First-principles data

Formula & Symmetry & System & Theory & DOS near EF (about ±0.2 eV) [states/eV per atom] & Degree of spin polarisation around EF [%] & Maximum local spin moment [μ_B] & Strain-induced change in total energy [meV/atom] & Uniaxial stress (+ tensile, − compressive) [GPa] \\
\hline
Cr2PdTe6 & P-31m & uniaxial strain ∥ [11-20]: -0.5% & r²SCAN+rVV10 & 0.374 & 21.07 & 3.102 & 0.098 & -0.223 \\